Computed values

| compound | space group | system | functional | remark | result |
|---|---|---|---|---|---|
| SbSeCl | P3m1 | sheet, 3 layers | DFT-LDA | doubtful | valence band maximum below the vacuum level 4.6 eV |
| HfMgSc2(10-10) slab | R-3m | 5.5-Å-thick slab | rVV10 | - | density of electronic states g(E) within roughly 0.2 eV on either side of the Fermi level 1.578 states/eV per atom |
| AsS2 | - | two-dimensional crystal | DFT-LDA | - | electron affinity (EA) 4.1 eV |
| Ag2AsBa8P | C2/m | - | HSE06 hybrid DFT | doubtful: it includes the strain energy of another functional's geometry | E_form -0.5 eV/atom |
| Y2FePt3Ge4 | P-4m2 | neutral Y-on-Pt antisite (4-fold site), 30-atom cell | GGA-PBEsol | doubtful | total spin moment per cell 3.269 Bohr magnetons |
| Cu2LaNi | P-1 | - | HSE06 hybrid DFT | - | theoretical energy gap 0.0 eV |
| PdZn3 | C2/m | neutral zinc vacancy (V_Zn) (site 3 of 3), 32-atom simulation cell | GAM | - | density of electronic states g(E) within roughly 0.4 eV on either side of the Fermi level 0.306 states/eV per atom |
| CaIr2SiGe | I4mm | (100) surface, 4.1 Å film | GGA-PBEsol | - | surface energy per unit area 1.8 J m⁻² |
| As2Mo(110) slab | C2/m | 12.1-Å-thick slab | DFT-LDA | doubtful: it includes the strain energy of another functional's geometry | surface energy per unit area 1.4 J m⁻² |
| AgBiNi3Pd3 | Amm2 | - | GGA-PBEsol | - | density of electronic states g(E) within roughly 0.4 eV on either side of the Fermi level 1.140 states/eV per atom; spin polarization around the Fermi energy -22.25 %; arithmetic mean of the Voigt and Reuss shear moduli 45.36 GPa; Young's modulus (Voigt–Reuss–Hill average) 124.8 GPa; largest normal-mode wavenumber at the simulation cell's Brillouin-zone center 229.4 cm-1; maximum local spin moment 0.265 Bohr magnetons |
| Ag5In | P-62m | - | vdW-DF2 | - | density of electronic states g(E) within roughly 0.4 eV on either side of the Fermi level 0.280 states/eV per atom |
| Ge3La3Pd | Imm2 | - | BEEF-vdW | - | density of electronic states g(E) within roughly 0.2 eV on either side of the Fermi level 0.834 states/eV per atom |
| AgSe2Y(001) slab | P-421m | 4.3-Å-thick slab | TASK | - | valence band maximum below the vacuum level 6.1 eV |
| Hf3Se8Ta | P-3m1 | neutral tantalum self-interstitial (Ta_i), 36-atom cell, chemical potentials of the pure elements | rVV10 | - | E_f 1.2 eV |
| H8Mg4PdPt | Cmmm | - | DFT-LDA | - | density of electronic states g(E) within roughly 0.4 eV on either side of the Fermi level 0.099 states/eV per atom |
| NaRbS2Zn(001) slab | C2/c | 10.6-Å-thick slab | HSE06 hybrid DFT | - | electron affinity (EA) 1.9 eV |
| NbRu3TaTi | P4mm | neutral tantalum antisite on the titanium site (Ta_Ti), 24-atom cell, chemical potentials of the pure elements | TM | doubtful: it includes the strain energy of another functional's geometry | E_f 0.8 eV |
| Y3Sb2S | P-3m1 | Sn substituting for Sb, 1 in 8 | HSE06 hybrid DFT | - | density of electronic states g(E) within roughly 0.4 eV on either side of the Fermi level 0.229 states/eV per atom |
| Ag3SiTe4 | Pmn21 | neutral tellurium vacancy (V_Te) (site 2 of 3), 32-atom cell, chemical potentials of the pure elements | PET-OMAD-S (machine-learned potential) | - | E_f 1.3 eV |
| La3Au2Ag3 | P-62m | (10-10) surface, 6.4 Å film | r2SCAN+SOC | doubtful | density of electronic states g(E) within roughly 0.2 eV on either side of the Fermi level 0.704 states/eV per atom |
| AlAs2Zr6 | - | (10-10) slab, film thickness ~13 Å, plane indexed on the ordered lattice, Ti replacing the outermost Zr atoms | r2SCAN meta-GGA | - | workfunction 3.6 eV |
| Al3GaP2Sb2(010) slab | Cm | 8.2-Å-thick slab | AM05 | - | electron affinity (EA) 4.0 eV |
| Bi2CaF8(101) slab | I4/mmm | 10.0-Å-thick slab | GGA-PBEsol | - | electron affinity (EA) 3.6 eV |
| Fe3LaTa2(110) slab | P4/mmm | 4.3-Å-thick slab | r2SCAN meta-GGA | - | net magnetization 0.6 μ_B/atom |
| BaFeMnP2 | I-4m2 | - | MACE-MPA-0 (machine-learned potential) | - | arithmetic mean of the Voigt and Reuss shear moduli 47.31 GPa; Young's modulus (Voigt–Reuss–Hill average) 119.8 GPa; single-crystal elastic constant C11 154.0 GPa; single-crystal elastic constant C12 40.88 GPa; single-crystal elastic constant C13 67.27 GPa; single-crystal elastic constant C33 111.9 GPa |
| hexagonal close-packed Ni | - | silicon substitutional (Si_Ni), 1 out of 36 | r2SCAN meta-GGA | doubtful | total spin moment per cell 22.29 Bohr magnetons |
| AuCu2GaTe4 | I-42m | - | r2SCAN+SOC | - | density of electronic states g(E) within roughly 0.4 eV on either side of the Fermi level 0.514 states/eV per atom |
| In2Te3(10-11) slab | R-3c | 6.1-Å-thick slab | rMS-RPBEl | doubtful: it includes the strain energy of another functional's geometry | surface energy per unit area 0.0 J m⁻² |
| GaV2 | Fmmm | - | r2SCAN meta-GGA | - | density of electronic states g(E) within roughly 0.4 eV on either side of the Fermi level 0.866 states/eV per atom |
| Al2CuNi2Pt(110) slab | P4mm | 6.2-Å-thick slab | WC | - | theoretical energy gap 0.0 eV |
| Fe4LaO12Sr3 | Im-3m | neutral nitrogen interstitial (N_i), 40-atom cell, chemical potentials of the pure elements | HSE06 hybrid DFT | doubtful: it includes the strain energy of another functional's geometry | E_f 4.1 eV |
| Ta6V7(10-11) slab | R-3m | 8.5-Å-thick slab | r2SCAN+SOC | doubtful: it includes the strain energy of another functional's geometry | surface energy per unit area 2.9 J m⁻² |